DFT results

According to r²SCAN+rVV10, HfO₂:Cr (Pca2₁, 12.5% cation-site substitution, 3.12% of O sites vacant for charge balance) (no applied stress, random alloy modelled by one Hf₂₈Cr₄O₆₂ SQS, single-domain, axis convention: 1 the longest axis, 3 parallel to P on the fluorite-referenced branch) (remark: not checked against measurements) has a piezo coefficient d33 of -1.7 pm/V, a piezo coefficient d31 of -1.8 pm/V, a piezo coefficient d32 of -1.9 pm/V, a piezo coefficient d15 of -2.3 pm/V, a piezo coefficient d24 of 5.8 pm/V and a film piezoelectric modulus d33,f under substrate clamping, along c of -2.87 pm/V. According to DFT-r2SCAN, the H interstitial in fcc iridium (Fm3̄m) (lowest-energy structure on the migration pathway) (remark: the same calculation in PBEsol missed its lab check) has an isotropic elastic dipole (positive for lattice expansion) of 6.1 eV. At the DFT-PBEsol level, Mn substituting for Cu in theta-copper dialuminide (I4/mcm) (remark: not checked against measurements) shows a lowest eigenvalue of the elastic dipole tensor (positive for lattice expansion) of -2.6 eV, an intermediate eigenvalue of the elastic dipole tensor (positive for lattice expansion) of 0.3 eV and a maximum eigenvalue of the elastic dipole tensor Pij (positive = expansive) of 0.3 eV. According to rev-vdW-DF2, Mo(HCl)(NH₂)Cl/β-Mo₂N(001) (mixed Mo/N termination) (remark: some starts fell apart, so it may be short-lived) has an adsorbate net charge from Bader charge analysis of -0.43 e, a work-function difference between the surface with and without the adsorbate, one adsorbate per 1.08 nm² of -0.66 eV and a harmonic ν_max of the adsorbate of 3400 1/cm. At the DD-PBE0 on HSE06 geometries level, N substituting for O neighboring Li substituting for Zn in IGZO (InGaZnO₄) (P2/m) (Ga and Zn ordered in rows, charge -1, spin 1/2, on the O site with 2 Ga and 2 Zn at a mean 2.03 Å, about Cs symmetry, nucleus: Li with 4 O at 1.89 to 2.03 Å, part of the defect, 2.57 Å from the atom with the most spin) shows a ⁷Li isotropic hyperfine coupling constant of -0.79 MHz, a ⁷Li dipolar hyperfine coupling T (A∥ = a_iso + 2T) of 2.05 MHz, a ⁷Li quadrupolar coupling constant CQ of 0.07 MHz and a Voronoi spin population of the atom of 0.010 electrons. According to r²SCAN ΔSCF on r²SCAN+rVV10 geometries, a C atom (in C2H5Zn; bonded to 2 H, C and Zn) of reacted ZnEt2 (split into C2H5Zn (on Ru) and C2H5 (on Ru)) on bare RuAl(110) (coverage 1.00 per nm²) (remark: its lab check passed, but had no case like this; other products may be lower) has a C 1s binding energy (referenced to the Fermi level, calibrated to one measured line) of 283.16 eV. At the ωB97M-V//ωB97X-D3(BJ) level, gaseous SnI4 (name: tin tetraiodide) shows an I 5p character of the orbital vacated on vertical ionization of 99 % and an RMS radius of the vertically ionized orbital of 2.2 Å. At the PBE0-D3(BJ)//ωB97X-D3(BJ) level, the gas-phase dissociative ionization e⁻ + Ti(OiPr)4 → Ti(OiPr)3 + OiPr⁺ (rearranged) + 2 e⁻ (remark: not checked against measurements) shows a thermochemical onset at 0 K of 9.65 eV. According to harmonic transition-state theory on r²SCAN+rVV10//rev-vdW-DF2, the reaction CoCp2* → Co(Cp)* + (Cp)* on Co(0001) (remark: the same calculation in rev-vdW-DF2 missed its lab check on barriers; its magnetic state may differ from rev-vdW-DF2's; it probably has a faster way to split; the saddle is mainly another motion than the bond's breaking) has a log10 k_fwd (s⁻¹) at 200 °C of 4.0, a log10 k_fwd (s⁻¹) at 300 °C of 5.5, a log10 k_fwd (s⁻¹) at 400 °C of 6.5, a log10(k_rev/s⁻¹) at 300 °C, per site at unit coverages of -9.9 and a log10 of the reactive sticking probability at 300 °C of -1.2. At the r²SCAN+rVV10 level, the reaction Zr* + 4 F* + 2 Hhfac(g) → ZrF2(hfac)2(g) + 2 HF(g) at the added Zr atom (originally bonded to 6 F) on β-ZrF4(100) with one added ZrF4 unit (1.54 nm² cell) (remark: this method missed its lab check on which materials etch) shows an energy of the overall reaction per atom removed of 1.62 eV. At the r²SCAN+rVV10 level, a single Ir adatom on bare RuO2(110) (unreacted with the surface) (remark: this method missed its lab check; rests on an intact structure that is metastable against reacting with the surface; the slab's magnetism may be an artefact) shows an Eb = E_slab + E_atom − E_slab+atom of 3.95 eV. At the ωB97M-V/SMD//B3LYP-D4 with no outer waters level, aqueous [Cu(OH)(H2O)] (linear, singlet) shows a Wiberg bond order of the Cu–hydroxide bond of 0.33 and a Cu–OH₂ bond order (Wiberg) of 0.19. At the one-shot HSE06 on r²SCAN+rVV10 orbitals and geometries level, a free-standing (112) film of 8 cation layers cut from tetragonal (P42/nmc) HfO2 (indexed on a 3.6 × 3.6 × 5.2 Å cell, with 1 × (3 O replaced by 2 N) on each face per 36 Å² cell) (remark: not checked against measurements) shows an E(parent bulk) − E(monoclinic P21/c bulk) of 155.5 meV per cation. At the HSE06 ΔSCF on r²SCAN+rVV10 geometries level, an F atom (bonded to Al of the surface) of reacted MoF6 (split into F5MoO (with O from the slab, with no bond to the surface) and F (on Al)) on amorphous Al2O3 with 7.2 OH per nm² (coverage 0.90 per nm²) (remark: not checked against measurements; one small patch, and a learned potential made the glass; the surface is metastable, as it has a lower form; includes a rearrangement of the slab; other products may be lower) shows a F 1s core-level shift (CLS) from the line of F bound to Mo in gas-phase MoF₆ of -3.58 eV. According to HSE06 on r²SCAN geometries, an O vacancy (charge +1; the missing O was bonded to 3 Ga; nearest metals Ga at 1.7 Å, Ga at 2.0 Å, Ga at 2.3 Å, Ga at 3.1 Å and Ga at 3.2 Å) in Ga₂O₃ in the amorphous phase (remark: not checked against measurements; a learned potential made the glass; this form is never the stable one in HSE06) has a square root of the second central moment of the full EPR spectrum due to In, Ga and H hyperfine interactions of 127.9 mT, a standard deviation of the complete electron paramagnetic resonance line shape from hyperfine coupling to all indium, gallium and hydrogen nuclei but the single largest contributor of 4.7 mT and a spin delocalization (participation ratio, fraction of the ~180-atom cell) of 0.022. According to r²SCAN+rVV10, polar orthorhombic (Pca21) Hf₀.₅Zr₀.₅O₂ ((111)-oriented film at -2% biaxial strain, single Hf₁₆Zr₁₆O₆₄ special quasirandom structure) has an average volume per cation of 32.72 Å³, an average polar anion displacement relative to the fluorite structure of 0.301 Å and a σin-plane, mean (+ tensile, − compressive) of -8.8 GPa.